First-principles data

When Sr on Hf's site in HfO2 in Pca21 (net spin 1 μB at charge +1 and 0 μB at charge 0) is calculated with HISS (remark: the same atoms are lower as another defect; such barriers missed their lab check, and real ones can be far lower), the classical activation energy for hole capture at charge 0, from the CC diagram is 0.01 eV and the hole capture barrier from Marcus theory (initial charge state 0) is 0.01 eV. We ran HISS on an Ir_Al center in wurtzite aluminum nitride (overall spin moment 2 μB when the defect charge is -2, 1 μB when it is -3, metastable arrangement when it is -3) (remark: the carrier changes its orbital on the way; from an extrapolated curve; such barriers missed their lab check, and real ones can be far lower) and found that its classical electron-capture energy barrier from the crossing of the configuration-coordinate curves, initial charge -2 is 0.00 eV.